First-principles data

gaseous RuCl2(NH2), name: amidodichlororuthenium
functional: binary-encounter-Bethe (BEB) theory on Hartree-Fock orbitals with an ωB97M-V threshold
remark: not checked against measurements; Hartree-Fock's electronic state may differ from DFT's
ionization rate constant Kiz for Maxwellian electrons at Te = 2 eV: 2.8e-16 m³/s
ionization rate constant Kiz for Maxwellian electrons at Te = 3 eV: 2.5e-15 m³/s
ionization rate constant Kiz for Maxwellian electrons at Te = 5 eV: 1.7e-14 m³/s
ionization rate constant Kiz for Maxwellian electrons at Te = 10 eV: 9e-14 m³/s